Calculated properties

With r2SCAN+rVV10, we obtain for tetrakis(dimethylamido)hafnium adsorbed on a full inhibitor layer of imidazole (bound by imidazole + OH* → C3H3N2* + H2O; 3.3 per nm²), less one molecule per cell, on amorphous HfO2 with 6.7 OH per nm² (1.19 nm² cell) (remark: a better pose may have been missed; one patch of a glass that a learned potential made) a shortest distance from the molecule's H to the surface's Hf of 2.62 Å, a height of the precursor's Hf above the undisturbed layer's top heavy atom of -0.1 Å and a net Bader charge of the adsorbed molecule of 0.00 e. Calculations on the reaction C4H11O2Si* + H2 → C4H12O2Si + H* at a full inhibitor layer of butyltrihydroxysilane (bound by Si(nBu)(OH)3 + H* → SiC4H11O2* + H2O; 2.8 per nm²) on amorphous SiO2 with 4.1 OH/nm² (1.45 nm² cell, gas at 10 Pa) with transition-state theory on rev-vdW-DF2//r2SCAN+rVV10 (remark: r2SCAN+rVV10 missed its lab check on layers' densities and losses; one patch of a glass that a learned potential made; the slab has a lower form) yield a log10 of the net rate per site in s⁻¹, ignoring competing reactions (150 °C) of -27.5, a log10 of the net rate per site in s⁻¹, ignoring competing reactions (250 °C) of -21.7, a log10 of the net rate per site in s⁻¹, ignoring competing reactions (350 °C) of -17.8 and a log10 of the net rate per site in s⁻¹, ignoring competing reactions (450 °C) of -14.9. With ωB97M-V//r2SCAN+rVV10 with a CCSD(T) cluster correction, we obtain for the reaction Si-H* + Si3H8 → Si-SiH2(SiH3)* + SiH4 on hydrogen-terminated silicon (110) surface with one H atom on each topmost Si (1.25 nm² cell) (remark: r2SCAN+rVV10 missed its lab check on barriers) a transition-state energy (relative to the separated reactants) of 2.38 eV. Calculations on the reaction [C4H9O3P]H* + HfCl4 → [C4H9O3P]HfCl3* + HCl at a full inhibitor layer of butylphosphonic acid (bound by BuPO3H2 → PC4H10O3* + ½ H2; 4.8 per nm²) on bare (111) face of platinum (1.67 nm² cell) with rev-vdW-DF2//r2SCAN+rVV10 (remark: not checked against measurements; from a constrained structure, not a true saddle) yield a transition-state energy (relative to the separated reactants) of 0.00 eV and an activation barrier (from the adsorbed state) of 0.72 eV. Calculations on the reaction Hf(NMe2)4 → C8H23HfN4* + H* (by C-H scission; Hf(NMe2)4 = tetrakis(dimethylamido)hafnium) at a full inhibitor layer of (dimethylamino)dimethyl(octyl)silane (bound by SiMe2(nOct)(NMe2) → SiC11H26N* + CH3*; 1.3 per nm²) on bare (110) face of tungsten (1.48 nm² cell) with r2SCAN+rVV10 yield a reacting C-H distance at the transition state of 1.87 Å, a reacting H-W distance at the transition state of 2.13 Å and a reacting C-W distance at the transition state of 3.97 Å. Calculations on the reaction LaCp3 → La(C5H5)2* + C5H5* (LaCp3 = tris(cyclopentadienyl)lanthanum) at a full inhibitor layer of aniline (bound by aniline → C6H6N* + ½ H2; 4.5 per nm²) on bare TiN(100) (1.78 nm² cell) with r2SCAN+rVV10 (remark: not checked against measurements; a surface atom is drawn up, over an unknown barrier; from a constrained structure, not a true saddle) yield a transition-state energy (relative to the separated reactants) of 7.16 eV and a shift of the transition-state energy by the inhibitor (inhibited less uninhibited surface, each at its best site) of 7.93 eV. With r2SCAN+rVV10, we obtain for the reaction Mo(CO)3(cht·H)* + H2 → MoH(CO)3(cht·H)* + H* (with that H on an atom that held the fragment) on amorphous TiO2 with 4.1 OH per nm², carrying the product of O-H* + Mo(cht)(CO)3 → O-Mo(CO)3(cht·H)* (1.46 nm² cell) (remark: not checked against measurements; a higher saddle may lie on the way; one patch of a glass that a learned potential made) an activation barrier (from the adsorbed state) of 1.12 eV and a transition-state energy (relative to the separated reactants) of 0.99 eV. With optB88-vdW//r2SCAN+rVV10, we obtain for (2,4-dimethylpentadienyl)(ethylcyclopentadienyl)ruthenium adsorbed on a full inhibitor layer of aniline (bound by aniline → C6H6N* + ½ H2; 5.4 per nm²), less one molecule per cell, on bare (111) face of copper (1.48 nm² cell) (remark: not checked against measurements) a molecular adsorption energy (negative if bound) of -0.81 eV. Calculations on RuO4 adsorbed on GaN(0001) with 0.75 ML OH + 0.25 ML H2O on the surface Ga atoms (1.05 nm² cell, gas at 10 Pa) with transition-state theory on optB88-vdW//r2SCAN+rVV10 (remark: not checked against measurements; the polar slab has an unscreened field; the slab has a lower form) yield a log10 of the equilibrium fractional coverage by the intact molecule, ignoring reactions (250 °C) of -8.0. Calculations on the reaction Ru(EtCp)2 → C14H17Ru* + H* (by C-H scission; Ru(EtCp)2 = bis(ethylcyclopentadienyl)ruthenium) at a full inhibitor layer of bis(dimethylamino)dimethylsilane (bound by SiMe2(NMe2)2 + H* → SiC4H12N* + C2H7N; 2.0 per nm²), less one molecule per cell, on amorphous MoO3 surface bearing 4.1 OH groups per square nanometer, a model of the native oxide on Mo metal (1.46 nm² cell, gas at 10 Pa) with transition-state theory on optB88-vdW//r2SCAN+rVV10 (remark: not checked against measurements; from a constrained structure, not a true saddle; one patch of a glass that a learned potential made; the adsorbed precursor is ionized, so this holds only at about one per cell; the product can fall back, so it assumes a further step that takes 1 s; with estimated vibrations) yield a log10 of the net rate per site in s⁻¹, ignoring competing reactions (150 °C) of -8.0, a log10 of the net rate per site in s⁻¹, ignoring competing reactions (250 °C) of -8.8 and a log10 of the net rate per site in s⁻¹, ignoring competing reactions (350 °C) of -9.6. Calculations on the reaction [C2H5S2]* + Ru(tmm)(CO)3 → [C2H5S2]Ru(tmm)(CO)2* + CO (Ru(tmm)(CO)3 = tricarbonyl(trimethylenemethane)ruthenium) at a full inhibitor layer of 1,2-ethanedithiol (bound by ethanedithiol + NH2* → C2H5S2* + NH3; 3.4 per nm²) on amorphous Si3N4 with 4.3 NH2 and 4.3 NH per nm² (1.16 nm² cell) with r2SCAN+rVV10 (remark: an unconfirmed saddle; one patch of a glass that a learned potential made; the reference layer relaxed to a lower form; the slab has a lower form) yield a reacting Ru-S distance at the transition state of 3.08 Å and a reacting Ru-C distance at the transition state of 2.70 Å. With transition-state theory on rev-vdW-DF2//r2SCAN+rVV10, we obtain for the reaction [C6H5FN]* + MoCl5 → Cl* + [C6H5FN]MoCl4 at a full inhibitor layer of FC6H4NH2 (bound by FC6H4NH2 + OH* → C6H5NF* + H2O; 3.6 per nm²) on amorphous Al2O3 with 7.2 OH per nm² (1.11 nm² cell, gas at 10 Pa) (remark: not checked against measurements; from a constrained structure, not a true saddle; in the adsorbed product the ligand only bridges to the surface; one patch of a glass that a learned potential made; the constraint may raise the top; the slab has a lower form; with estimated vibrations) a log10 of the reverse rate constant in s⁻¹ (400 °C) of 11.5. With transition-state theory on rev-vdW-DF2//r2SCAN+rVV10, we obtain for the reaction Ge-H* + Ru(dmbd)(CO)3 → Ge-Ru(CO)3(dmbd·H)* (Ru(dmbd)(CO)3 = tricarbonyl(2,3-dimethylbutadiene)ruthenium) on H-covered Si0.5Ge0.5(100)-(2×1) in which both atoms of every dimer carry one H each (1.22 nm² cell, gas at 10 Pa) (remark: this method missed its lab check on sticking probabilities; one random arrangement of the alloy; the product can fall back, so it assumes a further step that takes 1 s; the saddle may be that of another motion) a log10 of the net rate per site in s⁻¹, ignoring competing reactions (150 °C) of -12.1, a log10 of the net rate per site in s⁻¹, ignoring competing reactions (250 °C) of -11.6, a log10 of the net rate per site in s⁻¹, ignoring competing reactions (350 °C) of -11.9 and a log10 of the net rate per site in s⁻¹, ignoring competing reactions (450 °C) of -12.2. Calculations on tricarbonyl(trimethylenemethane)ruthenium adsorbed on a full inhibitor layer of ethanol (bound by EtOH + OH* → C2H5O* + H2O; 4.5 per nm²) on hydroxylated monoclinic ZrO2(-111), with 4.5 bridging OH per nm² (1.33 nm² cell) with transition-state theory on ωB97M-V//r2SCAN+rVV10 (remark: not checked against measurements; with estimated vibrations) yield a Arrhenius activation energy of molecular desorption (250 °C) of 0.56 eV, a log10 of the rate constant of molecular desorption in s⁻¹ (150 °C) of 11.0 and a log10 of the rate constant of molecular desorption in s⁻¹ (250 °C) of 12.3. Calculations on the reaction N-H* + Hf(NMe2)4 → N-Hf(NMe2)3* + HNMe2 (Hf(NMe2)4 = tetrakis(dimethylamido)hafnium) at a full inhibitor layer of (dimethylamino)trimethylsilane (bound by SiMe3(NMe2) + H* → SiC3H9* + C2H7N; 2.5 per nm²) on amorphous Si2N2O substrate exposing 1.7 NH2, 3.4 OH and 3.4 NH sites per square nanometer (1.18 nm² cell) with r2SCAN+rVV10 (remark: not checked against measurements; its edge-sharing tetrahedra may be unusually reactive; one patch of a glass that a learned potential made; the slab has a lower form) yield a transition-state energy (relative to the separated reactants) of 1.30 eV, an activation barrier (from the adsorbed state) of 1.99 eV, a shift of the transition-state energy by the inhibitor (inhibited less uninhibited surface, each at its best site) of 2.44 eV, a reaction energy (from the separated reactants to the adsorbed products) of 0.90 eV and a reaction energy (from the separated reactants to the separated products) of 0.93 eV. With transition-state theory on r2SCAN+rVV10, we obtain for the reaction MoCl5 → MoCl4* + Cl* at a full inhibitor layer of butylphosphonic acid (bound by BuPO3H2 → PC4H10O3* + ½ H2; 5.2 per nm²), less one molecule per cell, on distorted bare cubic TaN(100) surface (1.54 nm² cell, gas at 10 Pa) (remark: not checked against measurements; each molecule is taken to wait as the bound ion; from a constrained structure, not a true saddle; the adsorbed precursor is ionized, so this holds only at about one per cell; the ideal slab's distortion is peculiar to this cell; the product can fall back, so it assumes a further step that takes 1 s; the reference layer relaxed to a lower form; the top may be a constrained point on the way into the layer; with estimated vibrations) a log10 of the net rate per site in s⁻¹, ignoring competing reactions (250 °C) of 1.4, a log10 of the net rate per site in s⁻¹, ignoring competing reactions (400 °C) of 0.5 and a log10 of the net rate per site in s⁻¹, ignoring competing reactions (550 °C) of -0.1. Calculations on bis(cyclopentadienyl)cobalt adsorbed on a full inhibitor layer of acetic acid (bound by AcOH → C2H3O2* + ½ H2; 7.6 per nm²) on bare (0001) face of ruthenium (1.57 nm² cell, gas at 10 Pa) with transition-state theory on rev-vdW-DF2//r2SCAN+rVV10 (remark: not checked against measurements; with estimated vibrations) yield a log10 of the equilibrium fractional coverage by the intact molecule, ignoring reactions (250 °C) of -10.4. Calculations on the reaction O-H* + MoCl5 → O-MoCl4* + HCl at a full inhibitor layer of 3-hexyne (bound by hexyne + H* → C6H11*; 2.7 per nm²), less one molecule per cell, on native oxide of tungsten, modeled as amorphous WO3 with 4.1 OH per nm² (1.46 nm² cell, gas at 10 Pa) with transition-state theory on rev-vdW-DF2//r2SCAN+rVV10 (remark: not checked against measurements; from a constrained structure, not a true saddle; one patch of a glass that a learned potential made; the products lie above the transition state; with estimated vibrations) yield a Arrhenius activation energy of the reaction from the adsorbed state (400 °C) of 0.93 eV, a log10 of the rate constant of the reaction from the adsorbed state in s⁻¹ (400 °C) of 7.1 and a log10 of the reaction probability per collision (400 °C) of -6.5. With transition-state theory on rev-vdW-DF2//r2SCAN+rVV10, we obtain for the reaction Ru(EtCp)2 → C14H17Ru* + H* (by C-H scission; Ru(EtCp)2 = bis(ethylcyclopentadienyl)ruthenium) at a full inhibitor layer of aniline (bound by aniline → C6H6N* + ½ H2; 3.0 per nm²), less one molecule per cell, on bare Rh(111) (0.99 nm² cell, gas at 10 Pa) (remark: not checked against measurements; assumes that the H is carried off; its electronic state is in doubt; r2SCAN+rVV10's magnetism here may be an artefact; with estimated vibrations) a log10 of the net rate per site in s⁻¹, ignoring competing reactions (150 °C) of 4.1, a log10 of the net rate per site in s⁻¹, ignoring competing reactions (250 °C) of 3.8 and a log10 of the net rate per site in s⁻¹, ignoring competing reactions (350 °C) of 3.1. With transition-state theory on HSE06-D3(BJ)//r2SCAN+rVV10, we obtain for the reaction PH2(tBu) → PH(tBu)* + H* (PH2(tBu) = (tert-butyl)phosphine) on bare Ge(100), with buckled dimers (p(2×2)) (1.28 nm² cell, gas at 10 Pa) (remark: r2SCAN+rVV10 missed its lab check on sticking probabilities; a lower path may exist; the product can fall back, so it assumes a further step that takes 1 s) a log10 of the net rate per site in s⁻¹, ignoring competing reactions (150 °C) of 1.6, a log10 of the net rate per site in s⁻¹, ignoring competing reactions (250 °C) of 1.7, a log10 of the net rate per site in s⁻¹, ignoring competing reactions (350 °C) of 1.1 and a log10 of the net rate per site in s⁻¹, ignoring competing reactions (450 °C) of -0.6. Calculations on the reaction Ru(acac)2(CO)2 → RuC12H14O6* (in which the surface's O-H bond parts; Ru(acac)2(CO)2 = bis(acetylacetonato)dicarbonylruthenium) on wz-CoO(0001) with 5.7 bridging OH nm⁻², as a model of the native oxide on cobalt (1.40 nm² cell) with r2SCAN+rVV10 yield a C-O distance at the transition state (a bond that the reaction forms) of 2.02 Å, a O-H distance at the transition state (a bond that the reaction breaks) of 0.98 Å, a lower bound on the transition state's imaginary frequency of 133 cm-1 and a zero-point correction to the transition-state energy (relative to the separated reactants) of -0.01 eV. With transition-state theory on HSE06-D3(BJ)//r2SCAN+rVV10, we obtain for H2 adsorbed on copper native-oxide model Cu2O(100) (5.6 bridging OH nm⁻²) with the O-WF5* formed by O-H* + WF6 → O-WF5* + HF (1.43 nm² cell, gas at 10 Pa) (remark: not checked against measurements) a log10 of the equilibrium fractional coverage by the intact molecule, ignoring reactions (250 °C) of -7.5. Calculations on the reaction MoCl5 → MoCl4* + Cl* on bare β-Mo2N(001) (1.44 nm² cell) with r2SCAN+rVV10 (remark: not checked against measurements; its electronic state is in doubt; r2SCAN+rVV10's magnetism here may be an artefact; the slab has a lower form) yield a reaction energy (from the separated reactants to the adsorbed products, with the surface annealed) of -7.79 eV. With r2SCAN+rVV10, we obtain for tricarbonyl(trimethylenemethane)ruthenium adsorbed on a full inhibitor layer of bis(dimethylamino)dimethylsilane (bound by SiMe2(NMe2)2 → SiC4H12N* + C2H6N*; 1.3 per nm²), less one molecule per cell, on clean (001) surface of C54-type TiSi2 (1.57 nm² cell) (remark: not checked against measurements; includes a rearrangement of the surface; the adsorbed molecule has taken so much charge that it has all but reacted; the slab has a lower form) a molecular adsorption energy (negative if bound) of -3.15 eV. Calculations on the reaction [C6H6N]* + MoCl5 → Cl* + [C6H6N]MoCl4 at a full inhibitor layer of aniline (bound by aniline + OH* → C6H6N* + H2O; 4.9 per nm²), less one molecule per cell, on ZnO(0001) (wurtzite, hydroxylated, bridging OH 5.6/nm²) (1.44 nm² cell) with rev-vdW-DF2//r2SCAN+rVV10 (remark: not checked against measurements; from a constrained structure, not a true saddle; the polar slab has an unscreened field; the reference layer relaxed to a lower form) yield a transition-state energy (relative to the separated reactants) of 0.94 eV. With r2SCAN+rVV10, we obtain for MoCl5 adsorbed on a full inhibitor layer of iodoethane (bound by EtI → C2H5* + I*; 2.6 per nm²) on bare Mo(110) (1.54 nm² cell) (remark: the inhibitors move aside, over an unknown barrier) a shortest distance from the molecule's Cl to the surface's Mo of 2.45 Å, a shortest distance from the molecule's Mo to the surface's Mo of 2.67 Å, a height of the precursor's Mo above the undisturbed layer's top heavy atom of -0.5 Å and a net Bader charge of the adsorbed molecule of -1.79 e.